{"compound": "triclinic CrMg3Li6Ge2O12", "space_group": "P1, triclinic", "method": "r2SCAN+U, with HSE06's ε∞", "static dielectric constant": 6.3}
{"compound": "Heusler AlZrNi2(221) surface", "system": "spin polarisation off", "method": "r²SCAN", "surface energy [J/m²]": 2.07}